First-principles data

[ωB97M-V/C-PCM//B3LYP-D4] aqueous-phase silicon–oxygen bond scission by H₃PO₄ with H₃O⁺ participation in silicon oxynitride modeled as the Si(NH₂)(OH)₂-OSiH₃ cluster, 3 more waters included explicitly, 1 mol dm⁻³ etchant with its components already associated, proceeds associatively (remark: this method missed its lab check; the change with temperature is unreliable; B3LYP-D4 and ωB97M-V disagree, so the saddle may be misplaced): common logarithm of the transition-state theory (TST) rate per bond per second with 1 molar pre-associated etchant at 80 °C = 6.3, common logarithm of the transition-state theory (TST) rate per bond per second with 1 molar pre-associated etchant at 160 °C = 5.5